C in Fd$\bar{3}$m by PET-MAD, harmonic, on a structure that the potential relaxed and DFT didn't -> TO phonon wavenumber at the Brillouin zone centre 1262 1/cm, longitudinal-optical (LO) phonon frequency at the Brillouin zone center 1262 1/cm [experimental value: zone-centre TO phonon = 1332 cm⁻¹ (diamond, 12C isotope, Raman), zone-centre LO phonon = 1332 cm⁻¹ (diamond)]
La3CuGeSe7 in P63 by RPBE -> lattice parameter along the a axis 10.923 angstrom, cell length c 6.309 angstrom [experimental value: a = 10.62 Å (hexagonal)]
carlinite (Tl$_2$S) by optB88-vdW -> lattice parameter along the a axis 12.505 angstrom, cell length c 18.317 angstrom [experimental value: a = 12.12, c = 18.175 Å (carlinite)]
Pb$_4$(BO$_3$)$_2$(SO$_4$) in P2$_1$/c by r²SCAN0 -> calculated E$_{gap}$ 5.25 eV [experimental value: band gap = 4.03 eV (monoclinic)]